Computed values

compound & space group & system & theory & relative volume change [%] \\
\hline
Sn$_{13}$C & #119 & at 1 GPa & r²SCAN & -2.003 \\
Ti$_{5}$WMn$_{4}$ & #123 & at 16 GPa & r²SCAN & -6.960 \\
ordered Sc$_{4.5}$Al$_{1.5}$N & #164 & at 8 GPa & r²SCAN & -7.285 \\
WHfS$_{2}$Te$_{2}$ & #164 & at 4.5 GPa & r2SCAN+D3(BJ) & -7.391 \\
YTaO$_{4}$ & #115 & at 5 GPa & r²SCAN & -2.469 \\
Ru$_{5}$CoNi$_{2}$ & #139 & at 4 GPa & r²SCAN & -1.376 \\
Ir$_{3}$Al & #140 & at 15 GPa & r²SCAN & -4.354 \\
Ba2SrSn2O7 & I4/mmm & at 5 GPa & r²SCAN & -3.495 \\
cinnabar-type HgSe & - & at 1 GPa & r2SCAN+D3(BJ) & -3.560 \\
ordered Hf$_{0.6}$Ti$_{0.4}$Se$_{1.8}$Te$_{0.2}$ & #156 & at 4.5 GPa & rev-vdW-DF2 & -9.968 \\
Gd$_{3}$AlO & #115 & at 1.5 GPa & PBEsol & -1.691 \\
KMg4PAs2 & P4/mmm & at 4 GPa & HSE06 & -10.38 \\
ScZn$_{3}$AlO$_{6}$ & #160 & at 3 GPa & r²SCAN & -1.640 \\
Ca$_{4}$MgTe$_{5}$ & #166 & at 3 GPa & HSE06 & -6.171 \\
MoCo$_{2}$Pt & #139 & at 7.5 GPa & PBEsol & -2.655 \\
ordered Ge$_{0.8}$Si$_{0.2}$C & #160 & at 4 GPa & r2SCAN+rVV10 & -3.438 \\
HfGa2-type TiAl$_{2}$ & - & at 15 GPa & r²SCAN & -9.857 \\
Hg2ZnSeTe2 & P3m1 & at 6 GPa & r²SCAN & -10.07 \\
Mg$_{5}$PrY$_{2}$ & #139 & at 4.5 GPa & PBEsol & -8.859 \\
CrGeAl$_{2}$ & #139 & at 20 GPa & PBEsol & -12.43 \\
C18H4Cl4As4S4 & P-1 & at 2 GPa & r2SCAN+D3(BJ) & -10.76 \\
Mo5Al2C2N & R-3m & at 10 GPa & r²SCAN & -4.128 \\
GeCl3 & R-3 & at 4 GPa & HSE06+D3 & -25.17 \\
TiMoCN & R3m & at 3 GPa & r²SCAN & -0.948 \\